With r2SCAN meta-GGA, we obtain for Gd1 O12 Sc3 Y2 (space group Cm) an atomic volume of 12.5 Å³/atom. With r2SCAN meta-GGA, we obtain for Ba24 La1 O25 (space group R-3m) a modulus of rigidity of 37 GPa and a Young's modulus E of 95 GPa.